formula, symmetry, system, functional, result
orthorhombic LaZnAl, "Imm2, no. 44", -, PBEsol, electronic density of states near the Fermi level (within about 0.2 eV) 0.528 states/eV per atom
(100)-oriented tetragonal TiRh2Sn surface, "I4/mmm, no. 139", 8.2 Å film, PBEsol, electronic density of states near the Fermi level (within about 0.2 eV) 0.818 states/eV per atom
rhombohedral V3Mo3Sb2, "R32, no. 155", -, PBEsol, electronic density of states near the Fermi level (within about 0.2 eV) 0.646 states/eV per atom; G_H 110.2 GPa; E_VRH 282.8 GPa; C11 361.3 GPa; C12 144.2 GPa; C13 150.0 GPa
(100)-oriented tetragonal MgMnP surface, "P4/nmm, no. 129", 3.7 Å film, r2SCAN+SOC, electronic density of states near the Fermi level (within about 0.2 eV) 0.163 states/eV per atom; largest on-site spin moment 4.006 μB; maximum absolute local orbital moment 0.008 μB
(100)-oriented tetragonal MgTaRh2 surface, "I4/mmm, no. 139", 8.4 Å film, HISS, electronic density of states near the Fermi level (within about 0.2 eV) 0.678 states/eV per atom
(100)-oriented monoclinic TiAgIn surface, "C2/m, no. 12", 21.4 Å film, r²SCAN, electronic density of states near the Fermi level (within about 0.2 eV) 0.524 states/eV per atom; spin polarization near E_F 21.38 %; largest on-site spin moment 1.247 μB
(110)-oriented tetragonal Ti2CoGa surface, "P4/mmm, no. 123", 3.9 Å film, AM05, electronic density of states near the Fermi level (within about 0.2 eV) 1.052 states/eV per atom
(100)-oriented tetragonal La4Ag3Sn surface, "I4/mmm, no. 139", 8.1 Å film, HSE06, electronic density of states near the Fermi level (within about 0.2 eV) 0.756 states/eV per atom